DFT results

Formula; Space group; System; Method; Remark; ¹⁷⁷Hf isotropic hyperfine parameter a_iso [MHz]; ¹⁷⁷Hf dipolar HFC A_dip (A∥ = A_iso + 2A_dip) [MHz]
ferroelectric orthorhombic hafnium oxide; -; H–H defect pair (H_i–H_i), charge +1, spin 1/2, about C1 symmetry, nucleus: Hf with 7 O at 2.05 to 2.22 Å, 4.63 Å from the atom with the most spin; r2SCAN on HSE06 geometries; "hardly checked against measurements for such a metal; this charge is never the stable one; the electron may be partly the host's own; the orbital term is left out, and may be large; the isotropic part lacks core polarization"; 33.3; 0.86
HZO; Pc; F on the O site (F_O), polar orthorhombic phase, Hf and Zr in alternate (001) planes, charge 0, spin 1/2, on the O site with 1 Hf and 2 Zr at a mean 2.11 Å, about C1 symmetry, nucleus: Hf with 7 O at 2.06 to 2.23 Å, 3.38 Å from the atom with the most spin; PBEsol on HSE06 geometries; "hardly checked against measurements for such a metal; the isotropic part lacks core polarization"; 26.9; -0.98
zircon-type hafnium silicate; -; Si monovacancy (V_Si), charge -1, spin 1/2, about C1 symmetry, nucleus: Hf with 8 O at 1.95 to 2.36 Å, 4.26 Å from the atom with the most spin; HSE06 hybrid DFT; the isotropic part lacks core polarization; 6.57; 0.59